First-principles data

When the (Ti_{Hf}–V_{O}) defect complex in polar orthorhombic HfO2 (Pca2_1) (charge -1, spin 1/2, on the O site with 4 Hf at a mean 2.18 Å, about C1 symmetry, nucleus: Hf with 6 O at 2.05 to 2.22 Å, 3.35 Å from the atom with the most spin, mean of 2 alike) is calculated with HSE06 (remark: hardly checked against measurements for such a metal; the electron may be partly the host's own; the isotropic part lacks core polarization), the ¹⁷⁷Hf A-tensor eigenvalue of smallest magnitude is -20.2 MHz, the hafnium-177 hyperfine interaction tensor eigenvalue with the middle absolute value is -21.0 MHz and the largest-magnitude principal value of the ¹⁷⁷Hf hyperfine tensor is -23.3 MHz.